Calculated properties

Task: estimate the mBEEF result for a (10-11)-oriented Fe6HfSn6 surface (space group P6/mmm) (slab thickness = 4.1 Å) (remark: not the ground state).
Answer: calculated VBM–CBM gap 0.00 eV